Calculated properties

formula & space group & case & functional & remark & result \\
\hline
O-site vacancy in amorphous quaternary In–Ga–Zn–O, In:Ga:Zn = 2:1:3 & - & 162-atom sample no. 3, Fermi level at the conduction band minimum, against ½O2 & r2SCAN meta-GGA & a learned potential made the glass; not checked against measurements; a lower path may be missing & lowest formation energy plus long-range migration barrier (charge +2) 2.78 eV \\
Re_4 cluster on the clean α-Al2O3(0001) surface & - & unreacted with the surface & GGA-PBEsol & the same calculation in r2SCAN+rVV10 missed its lab check; the flat form isn't level & energy of the heaped or upright form less the flat-lying form -0.16 eV \\
cleavage of the Si–Ge bond by HF in water for the SiH(GeH3)2-GeH3 cluster model of SiGe & - & 3 further explicit waters, etchant at 1 mol/L, associative path & LC-ωPBE-D3(BJ)/SMD//B3LYP-D4 & this method missed its lab check; in ωB97M-V/SMD it lies below a neighboring minimum, so is no barrier from that side & Gibbs energy of the first transition state relative to the separated reactants (Si-F forms and 2 H transfers, 25 °C) 86.9 kJ/mol; Gibbs energy of the third transition state relative to the separated reactants (H transfer, 25 °C) 105.4 kJ/mol \\
AlRu & Pm-3m, No. 221 & V_Al–S complex & r2SCAN meta-GGA & not checked against measurements; the lone vacancy reconstructs, with one Ru atom moved from its own site to a site of Al & log10 of the vacancies per host atom needed to trap half of the S (100 °C) -70.8; log10 of the vacancies per host atom needed to trap half of the S (400 °C) -39.2; log10 of the vacancies per host atom needed to trap half of the S (800 °C) -24.5 \\